Computed values

Q: What does HSE06 + a hydrogenic model with r2SCAN's band mass give for substitutional I on the Se site in rocksalt PbSe (Fm-3m) (remark: spin-orbit coupling matters here, and is left out; this method missed its lab check)?
A: The ε(+/0) − Ev is 0.72 eV and the Ec − ε(+/0) is 0.00 eV.

Q: What does HSE06 hybrid DFT give for a •N≡Al2Ga dangling bond with an added F, near the interface of SiO2 on polar-face Al0.25Ga0.75N (SiO2/Al0.25Ga0.75N interface 2, nitrogen-polar (000-1) orientation of the Al0.25Ga0.75N, 1.0 Å into the Al0.25Ga0.75N) (remark: one site in one model; the passivant doesn't stay bonded at the defect; the defect moves or rebonds away from this site)?
A: The net spin moment, q = -2 is 0.00 μB, the nearest-neighbor distance of the F atom, to Si, charge state -2 is 1.804 angstrom and the IAO charge of the F atom, charge state -2 is -0.50 e.

Q: What does optB88-vdW//rev-vdW-DF2 give for the reaction Rh(MeCp)(chd)* → Rh(cyclo[CH2CHCHCHCHCH])(MeCp)* + H* on Rh(211) precovered with 1.7 (MeCp) per nm² (1.78 nm² cell, chd: 1,3-cyclohexadiene) (remark: the same calculation in rev-vdW-DF2 missed its lab check on clean surfaces' barriers; an adsorbed state may be short-lived; the layer has a lower arrangement that the search missed; the barrier may be too high, as the path starts above the reactants' lowest state; the saddle has no imaginary mode on a rigid slab; DFT didn't follow the whole path)?
A: The activation energy from the adsorbed reactant is 1.23 eV.

Task: estimate the r2SCAN+rVV10 result for the reaction P-O + HCl → P-Cl + H-O of one molecule with one P-O bond in BPSG oxide with atomic ratios B/Si = 3/14 and P/Si = 2/14 (simulation cell Si28B6P4O75) (for cleavage of one 1.58 Å bond chosen for its low final-state energy, with attack on P bound to 4 O and the leaving O bridging 1 P and 1 Si at 122°) (remark: this method missed its lab check on reaction energies; the glass is a bond-switching model; other bonds change too; the molecule splits at another bond first).
Answer: ΔrE relative to the infinitely separated molecule and glass, negative if exoergic -0.16 eV

Task: estimate the HSE06 ΔSCF on r2SCAN+rVV10 geometries result for a surface Hf atom (bonded to 5 O, and to O of the adsorbate; 0.8 Å below the adsorbate-free surface's top heavy atom) beside intact adsorbed H2O on bare monoclinic HfO2(001) (coverage 0.95 per nm²) (remark: its lab check passed, but had no case like this; the surface is metastable, as it has a lower form; at best metastable, as a reacted form is lower; less sure for a transition metal in a compound).
Answer: XPS chemical shift of Hf 4f7/2 from the substrate component 0.16 eV

Task: estimate the binary-encounter-Bethe (BEB) theory on G0W0 levels//ωB97X-D3(BJ) result for gaseous Ta(NEt)F3 (name: (ethylimido)trifluorotantalum) (remark: not checked against measurements).
Answer: total electron-impact ionization cross section at the peak 15.2 Å² and electron energy at which the ionization cross section peaks 91 eV

Task: estimate the HSE06-D3(BJ)//r2SCAN+rVV10 result for the etch step *Sn + *OH + HCl(g) → *Sn-Cl + H2O(g) (HCl turning OH into H2O; once the site has reacted with 1 HCl) on clean (110) face of SnO2 in the tetragonal rutile structure (simulation cell of 1.29 nm²) (remark: not checked against measurements; a better way to the gas may need less; sensitive to the slab's thickness).
Answer: desorption energy of the gas-phase product 2.09 eV

Q: What does HISS give for substitutional Ge on the Hf site in HfO4Zr (Pc) (spin magnetic moments of 0 and 1 μB in charge states 0 and -1, respectively) (remark: one charge is never the lowest (negative U))?
A: The total mass-weighted distortion ΔQ (0/-1) is 5.00 amu^½ Å and the maximum atomic displacement between charge states 0 and -1 is 0.67 angstrom.